Q: What does DD-PBE0 on HSE06 geometries give for a scandium substitutional on indium in c-In2O3 (q = +1, S = 1/2, 6-fold coordinated In site with a mean O–In distance of 2.19 Å, approximate C1 symmetry)?
A: The net spin on all the In atoms is -0.03 electrons, the net spin on all the O atoms is 1.04 electrons and the net spin on all the Sc atoms is -0.01 electrons.